| Compound | Symmetry | Case | Theory | Remark | Result |
|---|---|---|---|---|---|
| RuAl2 | #70 | technetium replacing ruthenium, on 1 of 8 sublattice sites | mBEEF | doubtful: it includes the strain energy of another functional's geometry | substitutional energy 0.99 eV |
| La2RhPt3Si4 | #21 | scandium replacing lanthanum, on 1 of 6 sublattice sites | GGA-PBEsol | - | substitutional energy 0.84 eV |
| HfCoSi | Pnma | (001) surface, 10.5 Å film | r²SCAN | - | E_vac − EF 3.61 eV |
| CaIn2Te3S | C2 | - | HSE | - | volumetric mass density 5.032 g/cc; nearest-neighbor distance averaged over all atoms 2.745 Å; a-axis lattice constant 6.929 Å; cell length b 11.28 Å; lattice constant c 6.700 Å; β (conventional cell) 120.4 degrees |